Task: estimate the PBE result for the GaAl2P3(010) surface (Imm2) (film thickness 17.4 Å) (remark: doubtful: it includes the strain energy of another functional's geometry).
Answer: surface energy 0.94 J/m2

Q: What does HSE06 give for the wurtzite aluminum monophosphide(10-10) surface (P63mc) (film thickness 10.0 Å)?
A: The electron affinity is 3.61 eV.

Task: estimate the PBEsol result for Cu substituting for Ni in Pt2PdNiSi4 (Pm) (1 in 4).
Answer: density of states within about 0.4 eV of the Fermi level 0.295 states/eV per atom

Q: What does optB88-vdW give for the molybdenum monophosphide(11-20) surface (P-6m2) (film thickness 6.4 Å)?
A: The density of states within about 0.2 eV of the Fermi level is 0.738 states/eV per atom.

Q: What does PBE give for ordered Hf0.75Zr0.25N (Imm2)?
A: The volume is 11.9 Å³/atom.

Q: What does PBEsol give for the (001) surface of MoPt2-type VPt2 (Immm) (16.8 Å film)?
A: The surface energy is 2.64 J/m2.

Task: estimate the PBE result for the Ga3AsSb2(100) surface (I-4m2) (film thickness 4.2 Å).
Answer: electron affinity 4.01 eV

Q: What does MACE-MPA-0 (machine-learned potential) give for KRbPd3Te4 (Fdd2)?
A: The volume is 31.3 Å³/atom.

Task: estimate the r²SCAN result for a neutral Re vacancy in ReRuB4 (P-6m2) (24-atom cell, from the pure elements).
Answer: formation energy 6.05 eV

Q: What does PW91 give for the α-quartz silicon(IV) oxide(0001) surface (P3221) (film thickness 9.1 Å) (remark: doubtful: it includes the strain energy of another functional's geometry)?
A: The surface energy is 2.30 J/m2.
In experiments on SiO2 (quartz, P3121), the mean surface energy is 0.78 J/m² (powder).

Task: estimate the PBEsol result for In2Ga4As3P3 (Cm).
Answer: volume 23.0 Å³/atom

Task: estimate the optB86b-vdW result for MnCdV2O7 (C2) (remark: not the ground state).
Answer: largest spin moment on one atom 3.962 μB

Q: What does PET-MAD-S 1.6 (machine-learned potential) give for Al3GaPBi2Sb (Cm)?
A: The formation energy is -0.18 eV/atom.

Task: estimate the PBE result for the (11-20) surface of GaAl2Sb3 (P3m1) (4.4 Å film).
Answer: ionization energy 5.02 eV

Q: What does r²SCAN give for the Zr_Sc defect in C15 ScAl2 (Fd-3m) (1-in-8 replacement)?
A: The density of states within about 0.4 eV of the Fermi level is 0.469 states/eV per atom.

Task: estimate the LDA result for the C54 titanium disilicide(010) surface (film thickness 10.2 Å).
Answer: mean distance to the nearest neighbour 2.490 Å, distance between the film's outermost nuclei 9.188 Å and shortest distance between two atoms 2.468 Å

Task: estimate the optB88-vdW result for ordered Hf0.75Zr0.25C (Cmmm).
Answer: density of states within about 0.4 eV of the Fermi level 0.146 states/eV per atom

Task: estimate the r²SCAN result for La5Sn3 (P63/mcm).
Answer: lattice constant a 9.519 Å and lattice constant c 7.077 Å

Q: What does r2SCAN+rVV10 give for a 2D sheet of Janus SnSSe (P3m1) (1 monolayer) (remark: doubtful)?
A: The ionization energy is 6.66 eV.

Q: What does rev-vdW-DF2 give for PdNb2S6 (C2/m)?
A: The volume is 19.3 Å³/atom.

Task: estimate the MACE-MPA-0 (machine-learned potential) result for the ordered Hf0.5Ti0.5N(001) surface (Pmmn) (film thickness 10.5 Å).
Answer: surface energy 2.27 J/m2

Task: estimate the RPBE result for TiGe3As4O2 (P1).
Answer: calculated band gap 0.33 eV

Q: What does PBE give for the W2MoSi6(100) surface (C2/m) (film thickness 11.8 Å) (remark: doubtful: it includes the strain energy of another functional's geometry)?
A: The surface energy is 2.45 J/m2.

Q: What does PBEsol give for the CaMgC2N4(010) surface (C2/m) (film thickness 8.6 Å)?
A: The electron affinity is 1.60 eV.